First-principles data

Crystal & Symmetry & System & Functional & Remark & Result \\
\hline
tetragonal ordered In0.5Al0.5P & P-4m2, no. 115 & Au_In defect, μi = μi(pure element) for every species & r2SCAN with HSE06 band edges & not checked against measurements & formation energy for EF in the middle of the band gap 1.96 eV; stable charge state q at midgap EF -1 e \\
CaF2 & Fm-3m & Ba on Ca's site, with the pure elements as reservoirs & r2SCAN with HSE06 band edges & not checked against measurements & formation energy for EF in the middle of the band gap 1.01 eV; stable charge state q at midgap EF 0.00 e \\
alpha-germanium selenide & - & Ca_Ge defect, μi = μi(pure element) for every species & rev-vdW-DF2 with HSE06 band edges & not checked against measurements & formation energy for EF in the middle of the band gap -3.05 eV; stable charge state q at midgap EF 0.00 e \\
cubic ordered Mg0.125Zn0.875Se & F-43m, no. 216 & Sc_Mg defect, ordered compound, μi set to the pure elements & rev-vdW-DF2 with HSE06 band edges & not checked against measurements & formation energy for EF in the middle of the band gap -0.51 eV; stable charge state q at midgap EF 1 e \\
cubic ordered ZnSe0.25S0.75 & P-43m, no. 215 & P_Se defect, ordered compound, μi set to the pure elements & r2SCAN with HSE06 band edges & not checked against measurements & formation energy for EF in the middle of the band gap 1.61 eV; stable charge state q at midgap EF -1 e \\
cubic La2O3 & Ia-3 & interstitial Pt, with the pure elements as reservoirs & r2SCAN with HSE06 band edges & a lower state may be missing; not checked against measurements & formation energy for EF in the middle of the band gap 2.46 eV; stable charge state q at midgap EF 0.00 e \\
cubic ordered Mg0.75Cd0.25Te & P-43m, no. 215 & Y_Cd defect, ordered compound, μi set to the pure elements & HSE06 & a hybrid suits this metal reservoir poorly; not checked against measurements & formation energy for EF in the middle of the band gap -1.60 eV; stable charge state q at midgap EF 1 e; defect formation energy at the valence band maximum (q = +1) -2.97 eV \\
cubic ordered In0.25Al0.75As & P-43m, no. 215 & K_In defect, ordered compound, μi set to the pure elements & r2SCAN with HSE06 band edges & not checked against measurements & formation energy for EF in the middle of the band gap 2.91 eV; stable charge state q at midgap EF -1 e \\
monoclinic ordered Sc0.125Al0.875N & Cm, no. 8 & Sr_Sc defect, ordered compound, μi set to the pure elements & r2SCAN with HSE06 band edges & not converged with the cell's size; not checked against measurements & formation energy for EF in the middle of the band gap 5.30 eV; stable charge state q at midgap EF -1 e \\
cristobalite-like germanium diselenide & I-42d, no. 122 & Rh_Ge defect, under the most favourable growth conditions for the dopant, Δμ_Rh = -1.18 eV and Δμ_Ge = -0.49 eV relative to the elemental phases & r2SCAN+rVV10 with HSE06 band edges & not checked against measurements & formation energy for EF in the middle of the band gap 2.12 eV \\
anosovite-type tantalum(V) nitride & - & K_Ta defect, 8f Wyckoff site, 6 N neighbours at a mean 2.09 Å, elemental reservoirs & rev-vdW-DF2 with HSE06 band edges & not converged with the cell's size; not checked against measurements & formation energy for EF in the middle of the band gap 6.79 eV; stable charge state q at midgap EF 2 e \\
stibnite antimony sulfide & - & Sr_Sb defect, 4c Wyckoff site, 6 S neighbors at an average of 2.84 Å, chemical potentials referenced to the elemental phases (Δμi = 0) & r2SCAN+rVV10 with HSE06 band edges & not checked against measurements & formation energy for EF in the middle of the band gap -4.21 eV; stable charge state q at midgap EF -1 e \\